| crystal | space group | system | method | remark | isotropic hyperfine interaction with the ²⁹Si nucleus [MHz] | anisotropic ²⁹Si hyperfine constant b (A∥ = a + 2b) [MHz] |
|---|---|---|---|---|---|---|
| diamond cubic Si | Fd-3m | B on Si's site next to interstitial Cr, charge 0, spin 5/2, about C3v symmetry, nucleus: Si with 4 Si at 2.36 to 2.41 Å and 1 Cr at 2.79 Å, 2.79 Å from the atom with the most spin, mean of 3 alike | PBEsol on HSE06 geometries | the isotropic part lacks core polarization | 0.29 | -1.48 |